At the SevenNet-0 (machine-learned potential) level, NaBa2PtO6 (P4/mmm, tetragonal) (remark: without LO-TO splitting) shows a maximum zone-center phonon frequency (no LO-TO splitting) of 672 cm⁻¹.